{"compound": "InGaZnO4 in the amorphous phase", "system": "In atom (bonded to 6 O; 3.36 Å from the defect) at an O vacancy holding two H (charge 0; as two H on metals; the missing O was bonded to 3 In and 1 Ga; nearest metals Ga at 1.7 Å, In at 2.1 Å, In at 2.3 Å, In at 2.6 Å and Zn at 3.4 Å)", "method": "LAK on r2SCAN geometries", "remark": "such values missed their lab check, which had only other elements; a learned potential made the glass", "quadrupole coupling C_Q of ¹¹⁵In [MHz]": 243}
{"compound": "In2O3 in the amorphous phase", "system": "In atom (bonded to 6 O at 2.14 to 2.30 Å), no defects, quench #1", "method": "r2SCAN meta-GGA", "remark": "such values missed their lab check, which had only other elements; a learned potential made the glass", "quadrupole coupling C_Q of ¹¹⁵In [MHz]": -168, "field-gradient asymmetry η": 0.69}
{"compound": "amorphous In-Zn oxide (In:Zn = 1:1)", "system": "In atom (bonded to 6 O at 2.12 to 2.28 Å), defect-free, quenched sample 4", "method": "LAK on r2SCAN geometries", "remark": "such values missed their lab check, which had only other elements; a learned potential made the glass", "quadrupole coupling C_Q of ¹¹⁵In [MHz]": 147}